Formula  Theory  Remark  Result
SiC(110) [F-43m]/rhombohedral GeTe(11-20)  r²SCAN+rVV10  -  work of separation 2.14 J/m²; shortest distance across 2.02 Å; interface dipole 0.672 eV
Bi(0001) on PbWO4(001) (scheelite structure)  r²SCAN+rVV10  this method failed a lab check: a work of adhesion's change between two substrates  work of separation 0.320 J/m²; work of adhesion (at most twice the metal's surface energy) 0.322 J/m²
cubic Au(110)/cubic K<sub>2</sub>Te(110), fit 2  r²SCAN+rVV10  this method failed a lab check: work of separation  work of separation 1.04 J/m²
junction between GaAs<sub>0.875</sub>P<sub>0.125</sub> and Al<sub>0.75</sub>Ga<sub>0.25</sub>As<sub>0.875</sub>P<sub>0.125</sub>, pseudomorphic on GaAs<sub>0.875</sub>P<sub>0.125</sub>(001)  HSE06 + spin-orbit coupling  -  electron barrier from the first layer into the second 0.0647 eV; hole barrier from the first layer into the second 0.435 eV; calculated first layer's gap 1.47 eV; calculated second layer's gap 1.97 eV
cubic CdSe(110)/tetragonal SnO<sub>2</sub>(110)  r²SCAN+rVV10  -  work of separation 0.522 J/m²; shortest distance across 1.91 Å; interface dipole -0.920 eV
cubic MgPd(110)/monoclinic SrSiO<sub>3</sub>(11-1)  r²SCAN+rVV10  -  shortest distance across 1.94 Å; interface dipole 1.09 eV
C2/m TaSb2(20-1) on I-42m Cu2CdSnTe4(101)  r²SCAN+rVV10  this method failed a lab check: work of separation  work of separation 0.776 J/m²
Ti contact to ZnTe(110)  r²SCAN with HSE06 band edges  this method failed a lab check: a barrier's change between two contacts on one III–V crystal; this method failed a lab check: a barrier's change between two nitrides or other such compounds on Si or Ge  electron barrier 0.791 eV; hole barrier 1.17 eV
orthorhombic MoO<sub>3</sub>(100)/cubic LaAlO<sub>3</sub>(110)  r²SCAN+rVV10  -  work of separation 0.405 J/m²; shortest distance across 2.68 Å; interface dipole 0.403 eV
cubic Au(100) on a tetragonal PdS(001) substrate  r²SCAN+rVV10 with HSE06 band edges  this method failed a lab check: a barrier's change between two metals on one substrate  electron barrier -0.0555 eV; hole barrier 0.937 eV
junction between Zn<sub>0.4375</sub>Cd<sub>0.5625</sub>Se and Cd<sub>0.0625</sub>Mg<sub>0.9375</sub>S<sub>0.6875</sub>Se<sub>0.3125</sub>, pseudomorphic on Zn<sub>0.375</sub>Cd<sub>0.625</sub>Se(001)  HSE06 + spin-orbit coupling  -  electron barrier from the first layer into the second 1.01 eV; hole barrier from the first layer into the second 0.959 eV; calculated first layer's gap 1.67 eV; calculated second layer's gap 3.64 eV
Fd-3m Gd2Ti2O7(110) on I-42d SiO2(100)  r²SCAN+rVV10  -  shortest distance across 1.64 Å
cubic KI(100)/rhombohedral RbSmS<sub>2</sub>(0001) stack  r²SCAN+rVV10 with HSE06 band edges  4f levels left out  valence offset (film less substrate) -2.14 eV; conduction offset (film less substrate) -0.517 eV
orthorhombic GdAlO<sub>3</sub>(110)/rhombohedral Al<sub>2</sub>O<sub>3</sub>(01-12)  r²SCAN+rVV10  -  work of separation 2.37 J/m²; shortest distance across 1.78 Å; interface dipole -0.941 eV
cubic V(110) on a cubic AlSb(110) substrate  r²SCAN+rVV10 with HSE06 band edges  this method failed a lab check: a barrier's change between two metals on one substrate  electron barrier 0.735 eV; hole barrier 0.819 eV
tetragonal TiAl(101)/orthorhombic Cd<sub>2</sub>GeAs<sub>4</sub>(100)  r²SCAN+rVV10  -  shortest distance across 2.50 Å; interface dipole -0.253 eV
NbNiTe<sub>5</sub> (2L)  r²SCAN+rVV10  -  normal stiffness 59.3 GPa/nm; shear stiffness 11.1 GPa/nm; gap between the layers' outermost nuclei 2.25 Å
cubic ZnS(110)/cubic Ho<sub>2</sub>O<sub>3</sub>(110)  r²SCAN+rVV10  -  work of separation 1.49 J/m²; shortest distance across 1.94 Å; interface dipole 2.64 eV
P63mc CdSe(11-20) on Fm-3m Rb2TeCl6(100), fit 2  r²SCAN+rVV10  -  work of separation 0.238 J/m²; shortest distance across 2.72 Å; interface dipole 1.42 eV
orthorhombic Cu<sub>3</sub>Sn(100)/orthorhombic FeP<sub>2</sub>(010)  r²SCAN+rVV10  -  shortest distance across 2.32 Å; interface dipole -0.450 eV
Pmmn CuTe(001) on Pa-3 CoS2(100)  r²SCAN+rVV10  -  work of separation 0.297 J/m²; shortest distance across 3.30 Å; contact potential -0.0390 eV
hexagonal BN(0001)/orthorhombic Ba<sub>5</sub>Sb<sub>4</sub>(100) stack  r²SCAN+rVV10 with HSE06 band edges  -  valence offset (film less substrate) -2.83 eV; conduction offset (film less substrate) 1.97 eV
GaSe(0001) [P-6m2]/cubic Na<sub>2</sub>Se(111)  r²SCAN+rVV10  -  work of separation 0.216 J/m²; shortest distance across 3.09 Å; interface dipole 0.159 eV
cubic Li(110) on an orthorhombic BaAu<sub>2</sub>P<sub>4</sub>(011) substrate  r²SCAN+rVV10 with HSE06 band edges  this method failed a lab check: a barrier's change between two metals on one substrate  electron barrier 0.0279 eV; hole barrier 0.739 eV
cubic Ir(111)/trigonal HfS<sub>2</sub>(0001)  r²SCAN+rVV10  -  shortest distance across 2.33 Å; interface dipole 0.317 eV
hexagonal YSi<sub>2</sub>(11-20)/orthorhombic CaCl<sub>2</sub>(100), fit 4  r²SCAN+rVV10  this method failed a lab check: work of separation  work of separation 0.280 J/m²
junction between In<sub>0.3125</sub>Al<sub>0.125</sub>Ga<sub>0.5625</sub>As and In<sub>0.4375</sub>Al<sub>0.5</sub>Ga<sub>0.0625</sub>P, pseudomorphic on GaAs(001)  HSE06 + spin-orbit coupling  -  electron barrier from the first layer into the second 0.252 eV; hole barrier from the first layer into the second 0.822 eV; calculated first layer's gap 1.09 eV; calculated second layer's gap 2.16 eV
rhombohedral BaTiF<sub>6</sub>(11-20)/orthorhombic Ba<sub>2</sub>ZnAs<sub>2</sub>(010) stack  r²SCAN+rVV10 with HSE06 band edges  -  valence offset (film less substrate) -6.13 eV; conduction offset (film less substrate) -0.611 eV
Pm-3m FeCo(110) on P42/mnm SnO2(100)  r²SCAN+rVV10  this method failed a lab check: work of separation  work of separation 2.45 J/m²
Pmc21 InGaN2(100) [wurtzite (11-20)] on P-4m2 InGaP2(001) [zincblende (100)]  r²SCAN+rVV10  -  work of separation 1.80 J/m²; shortest distance across 1.91 Å; interface dipole -0.0903 eV
rhombohedral MoS<sub>2</sub>(0001)/rhombohedral InSe(0001)  r²SCAN+rVV10  -  work of separation 0.267 J/m²; shortest distance across 3.40 Å; interface dipole 0.0135 eV
trigonal TiSe<sub>2</sub>(0001)/orthorhombic Cu<sub>2</sub>ZnSiS<sub>4</sub>(010)  r²SCAN+rVV10  this method failed a lab check: work of separation  work of separation 0.402 J/m²